Simulation summary

Cs2ZnSnTe4 (I-42m), (100)-oriented surface, 18.0 Å film
functional: DFT-HSE06
surface energy σ: 0.15 J m-2

HfGeO4 (P-421m), (100) surface, 4.6 Å film
functional: rSCAN
remark: doubtful: it includes the strain energy of another functional's geometry
surface energy σ: 1.28 J m-2

Ba4MgIn (P4/mmm), (110)-oriented surface, 9.0 Å film
functional: DFT-HSE06
remark: doubtful: it includes the strain energy of another functional's geometry
surface energy σ: 0.38 J m-2

Sc5Ag4Al (P4/mmm), (110)-oriented surface, 9.6 Å film
functional: r2SCAN+D3(BJ)
surface energy σ: 1.56 J m-2

Ni2Ag2In5Bi (P3m1), (11-20)-oriented surface, 9.0 Å film
functional: r2SCAN+rVV10
remark: doubtful: it includes the strain energy of another functional's geometry
surface energy σ: 0.73 J m-2

LaPdSi (I41md), (110)-oriented surface, 12.0 Å film
functional: DFT (LDA)
remark: doubtful: it includes the strain energy of another functional's geometry
surface energy σ: 1.28 J m-2

Zr2AuGe2 (P4/mbm), (100)-oriented surface, 13.6 Å film
functional: rev-vdW-DF2
remark: doubtful: it includes the strain energy of another functional's geometry
surface energy σ: 1.71 J m-2

CrAl4 (I4/m), (101)-oriented surface, 12.1 Å film
functional: DFT-r2SCAN
remark: doubtful
surface energy σ: 1.35 J m-2

PtAu2 (P-3m1), (11-20)-oriented surface, 7.1 Å film
functional: EAM (force field)
surface energy σ: 0.74 J m-2

Mg2PdAu8 (C2/m), (001)-oriented surface, 12.4 Å film
functional: DFT-r2SCAN
surface energy σ: 1.11 J m-2

Ta5W (Cmmm), (100)-oriented surface, 13.8 Å film
functional: EAM (force field)
surface energy σ: 2.07 J m-2

PtNi3 (C2/m), (010)-oriented surface, 7.8 Å film
functional: MEAM (force field)
surface energy σ: 1.94 J m-2